Computed values

Calculations on the [11̄00]-tilt symmetric grain boundary on (112̄4) in hcp-Re with r²SCAN yield a shortest Re-Re distance of 2.49 Å.